| crystal | symmetry | case | theory | volume [Å³ per atom] |
|---|---|---|---|---|
| Ag₄PdSr | P-6m2, No. 187 | biaxially strained by -1% in the (10-10) plane | hybrid DFT (HSE06) | 21.1 |